Computed values

According to HSE06, a defect pair of an interstitial C atom and an interstitial F atom in elemental silicon (charge 0, spin 1/2, about Cs symmetry, nucleus: Si with 1 F at 1.66 Å, 1 C at 1.79 Å and 2 Si at 2.31 Å, 1.79 Å from the atom with the most spin) (remark: sensitive to the k-mesh) has a Voronoi spin population of the atom of 0.010 electrons, a spin-up minus spin-down s occupation in the atom's PAW sphere of -0.005 electrons, a p-orbital spin population in the atom's PAW sphere of -0.010 electrons and an integrated d spin density inside the atomic PAW sphere of 0.015 electrons.
At the PBEsol on HSE06 geometries level, F on C's site next to a vacancy of C in 4H-SiC [P63mc] (4H polytype, charge +2, spin 1/2, on the quasi-cubic site of C and the quasi-cubic site of C, about C1 symmetry, nucleus: F with 2 Si at 1.88 to 1.90 Å, part of the defect, 3.73 Å from the atom with the most spin) shows a Voronoi spin population of the atom of -0.001 electrons.
According to r2SCAN on HSE06 geometries, a Sb-for-N substitution in beta-trisilicon tetranitride [P6₃/m] (charge -3, spin 1/2, on the N site with 3 Si at a mean 1.74 Å, about C1 symmetry, nucleus: Si with 3 N at 1.78 to 1.84 Å and 1 Sb at 2.49 Å, 2.49 Å from the atom with the most spin) (remark: this charge is never the stable one) has a Voronoi spin population of the atom of 0.144 electrons.
At the DD-PBE0 on HSE06 geometries level, an interstitial Cu atom in alpha-quartz silicon(IV) oxide [P3₂21] (charge +2, spin 1/2, about C1 symmetry, nucleus: Si with 4 O at 1.57 to 1.69 Å, 2.76 Å from the atom with the most spin, the lower in isotropic coupling's size of 2 such) shows a Voronoi spin population of the atom of 0.000 electrons.
At the PBEsol on HSE06 geometries level, a defect pair of a F-for-O substitution and an interstitial F atom in baddeleyite-type hafnium dioxide (charge -1, spin 1/2, on the O site with 3 Hf at a mean 2.08 Å, about C1 symmetry, nucleus: F with 3 Hf at 2.18 to 2.30 Å, 1 F at 2.23 Å and 1 O at 2.39 Å, part of the defect, 2.3 Å from the atom with the most spin) shows a Voronoi spin population of the atom of 0.007 electrons.
At the HSE06 level, a Rh-for-Ga substitution in monoclinic indium gallium zinc oxide [P2/m] (Ga and Zn ordered in rows, charge +1, spin 1/2, about Cs symmetry, nucleus: Ga with 4 O at 1.88 to 1.91 Å, 3.15 Å from the atom with the most spin) shows a Voronoi spin population of the atom of -0.001 electrons.
According to DD-PBE0 on HSE06 geometries, an O-on-N antisite in sinoite (disilicon dinitride oxide) (charge -2, spin 1/2, about C1 symmetry, nucleus: Si with 1 O at 1.71 Å and 2 N at 1.78 to 1.82 Å, 2.58 Å from the atom with the most spin) (remark: this charge is never the stable one) has a Voronoi spin population of the atom of 0.178 electrons.
At the DD-PBE0 on HSE06 geometries level, a Fe-for-Ti substitution in anatase titanium(IV) oxide (charge 0, spin 2, about D2d symmetry, nucleus: Ti with 6 O at 1.89 to 2.01 Å, 3.78 Å from the atom with the most spin, mean of 4 alike) shows a Voronoi spin population of the atom of 0.017 electrons.
At the r2SCAN on HSE06 geometries level, a C-for-O substitution in zinc monoxide (charge -1, spin 1/2, about C1 symmetry, nucleus: C with 4 Zn at 1.95 to 1.97 Å, part of the defect and with the most spin) shows a Voronoi spin population of the atom of 0.592 electrons.